First-principles data

reaction Al(N(CH3)2)Br2* → Al(N(CH3)2)Br* + Br* on Al-terminated D023-ZrAl3(110)
functional: optB88-vdW//rev-vdW-DF2
remark: the same calculation in rev-vdW-DF2 missed its lab check
transition-state energy relative to the adsorbed reactant: 0.08 eV
transition-state energy referenced to the vapour-phase reactant: -2.69 eV

Al(CH3)2Cl(ads) → Al(CH3)2(ads) + Cl(ads) on Al-terminated RuAl(100) at an Cl precoverage of 5.6 nm⁻², lateral cell area: 1.07 nm²
functional: r²SCAN+rVV10//rev-vdW-DF2
remark: the same calculation in rev-vdW-DF2 missed its lab check on clean surfaces' barriers; the search may have missed a lower arrangement of the layer; only an estimate, as no saddle converged
transition-state energy relative to the adsorbed reactant: 1.27 eV
E_TS(covered) − E_TS(clean), both relative to the gas phase: 0.46 eV

dissociation of adsorbed CH2C(OH)CHCO into adsorbed CH2C(O)CHCO and H on Rh(100)
functional: RPBE//rev-vdW-DF2
transition-state energy relative to the adsorbed reactant: 0.51 eV
transition-state energy referenced to the vapour-phase reactant: -1.17 eV

CHCN(ads) → CH(ads) + CN(ads) on NiSi(010) (Ni–Si termination, axis order b < a < c)
functional: rev-vdW-DF2
remark: this method missed its lab check
transition-state energy relative to the adsorbed reactant: 1.00 eV

the reaction H2O* → OH* + H* on Ru(0001) precovered with 1.3 dmpd per nm², 1.59 nm² cell, dmpd: 2,4-dimethylpentadienyl
functional: rev-vdW-DF2
remark: this method missed its lab check on clean surfaces' barriers
transition-state energy relative to the adsorbed reactant: 0.64 eV
activation energy of the reverse reaction from the separately adsorbed products: 1.08 eV

reaction MoH2(EtCp)2* → MoH2(cyclo[C(CH2CH2)CHCHCHCH])(EtCp)* + H* on Mo(110) precovered with 9.1 NH per nm², lateral cell area: 1.75 nm²
functional: r²SCAN+rVV10//rev-vdW-DF2
remark: the same calculation in rev-vdW-DF2 missed its lab check on clean surfaces' barriers; the layer rearranges into a higher form than its reference, and a lower one may exist; an adsorbate's ring lies on the surface, and has nearly left its metal; the layer has a lower arrangement that the search missed; the program warned about an electronic state
transition-state energy relative to the adsorbed reactant: 1.16 eV

reaction Co(tmeda)Cl2* → CoCl2* + tmeda* on Co/Si-terminated CoSi2(110), tmeda: tetramethylethylenediamine
functional: optB88-vdW//rev-vdW-DF2
remark: the same calculation in rev-vdW-DF2 missed its lab check; the path may rise further; only an estimate, as no saddle converged
transition-state energy relative to the adsorbed reactant: 0.70 eV
transition-state energy referenced to the vapour-phase reactant: -1.73 eV

reaction Ni(Me-amd)2* → Ni(CH3NC(CH3)NCH2)(Me-amd)* + H* on Al/Ni-terminated NiAl(110) precovered with 21.9 Ni per nm², 1.64 nm² cell, Me-amd: N,N'-dimethylacetamidinate
functional: RPBE//rev-vdW-DF2
remark: the surface itself rearranges; may include the slab's own magnetism; the program warned about an electronic state
transition-state energy relative to the adsorbed reactant: 0.83 eV

surface step HCOOH* → HCO* + OH* on Ir (111) precovered by 1.9 (EtCp) per nm², lateral cell area: 1.61 nm²
functional: RPBE//rev-vdW-DF2
transition-state energy relative to the adsorbed reactant: 0.89 eV
activation energy of the reverse reaction from the separately adsorbed products: 0.21 eV

the reaction CCCHC(C)O* → CCCHCC* + O* on Al/Cu-terminated θ-CuAl2(101)
functional: r²SCAN+rVV10//rev-vdW-DF2
remark: the same calculation in rev-vdW-DF2 missed its lab check; the surface itself rearranges; a much lower path may exist
transition-state energy relative to the adsorbed reactant: 1.20 eV

dissociation of adsorbed CH3C(CH2)O into adsorbed CH3C(CH)O and H on W(110)
functional: RPBE//rev-vdW-DF2
transition-state energy relative to the adsorbed reactant: 0.43 eV

the reaction (EtCp)* → cyclo[C(CHCH3)CHCHCHCH]* + H* on Al-terminated Ni2Al3(10-11)
functional: rev-vdW-DF2
remark: this method missed its lab check
transition-state energy relative to the adsorbed reactant: 1.02 eV

splitting of surface-bound SiHI2 into surface-bound SiI2 and one hydrogen adatom on the silicon/titanium-terminated (131) face of C54 TiSi2 (a-axis shortest, c-axis longest)
functional: RPBE//rev-vdW-DF2
remark: a lower path, on which other bonds change too, may exist
transition-state energy relative to the adsorbed reactant: 1.07 eV

reaction Pt(CH3)3(Cp)* → Pt(CH3)3* + (Cp)* on Si-terminated PtSi(011) (axes b < a < c) precovered with 3.8 N(CH3)2 per nm², lateral cell area: 1.58 nm²
functional: r²SCAN+rVV10//rev-vdW-DF2
remark: the same calculation in rev-vdW-DF2 missed its lab check on clean surfaces' barriers; DFT didn't follow the whole path
transition-state energy relative to the adsorbed reactant: 0.99 eV
transition-state energy referenced to the vapour-phase reactant: 0.39 eV

Al(hexafluoroacetylacetonate)(CH3)2* → Al(CH3)2* + hexafluoroacetylacetonate* on Cu(111), hfac: hexafluoroacetylacetonate
functional: rev-vdW-DF2
remark: this method missed its lab check; only an estimate, as no saddle converged
transition-state energy relative to the adsorbed reactant: 1.55 eV
transition-state energy referenced to the vapour-phase reactant: 0.96 eV

Mo(PF3)3* → Mo(PF3)2* + PF3* on the Mo/N-terminated β-Mo2N(001) surface
functional: RPBE//rev-vdW-DF2
remark: an earlier saddle may be higher; further bonds break past the saddle
transition-state energy relative to the adsorbed reactant: 0.71 eV

reaction ScCp3* → Sc(cyclo[CCHCHCHCH])Cp2* + H* on Al/Sc-terminated Al3Sc(111) precovered with 6.9 CH3 per nm², lateral cell area: 2.03 nm²
functional: optB88-vdW//rev-vdW-DF2
remark: the same calculation in rev-vdW-DF2 missed its lab check on clean surfaces' barriers; the surface itself rearranges; the layer rearranges into a higher form than its reference, and a lower one may exist
transition-state energy relative to the adsorbed reactant: 1.27 eV
transition-state energy referenced to the vapour-phase reactant: 0.43 eV

CH3CH(CH3)NH* → CH3CH(CH3)N* + H* step on a η2-CuAl(001) slab with Al/Cu termination, Miller indices referred to axes b < c < a
functional: r²SCAN+rVV10//rev-vdW-DF2
remark: the same calculation in rev-vdW-DF2 missed its lab check
transition-state energy relative to the adsorbed reactant: 1.60 eV

dissociation of adsorbed CF2O into adsorbed CF2 and O on Pt(111)
functional: optB88-vdW//rev-vdW-DF2
remark: the same calculation in rev-vdW-DF2 missed its lab check
transition-state energy relative to the adsorbed reactant: 1.49 eV
transition-state energy referenced to the vapour-phase reactant: 1.22 eV

the reaction HfCpNCl2* → HfCpNCl* + Cl* on Hf/N-terminated HfN(100)
functional: r²SCAN+rVV10//rev-vdW-DF2
remark: the same calculation in rev-vdW-DF2 missed its lab check
transition-state energy relative to the adsorbed reactant: 0.09 eV

reaction SiHCl3* → SiCl3* + H* on Si-terminated tetragonal MoSi2(112) precovered with 4.0 N(CH3)2 per nm², lateral cell area: 1.24 nm²
functional: optB88-vdW//rev-vdW-DF2
remark: the same calculation in rev-vdW-DF2 missed its lab check on clean surfaces' barriers; the barrier may be too low, as DFT didn't follow the whole path
transition-state energy relative to the adsorbed reactant: 0.95 eV
transition-state energy referenced to the vapour-phase reactant: 0.51 eV

dissociation of adsorbed MoO2Cl2 into adsorbed MoO2Cl and Cl on the Mo-covered, Si-terminated Mo3Si(110) surface (17.7 Mo nm⁻²), lateral cell area: 1.35 nm²
functional: rev-vdW-DF2
remark: this method missed its lab check on clean surfaces' barriers; an adsorbed state may be short-lived; it may split as it lands
transition-state energy relative to the adsorbed reactant: 0.06 eV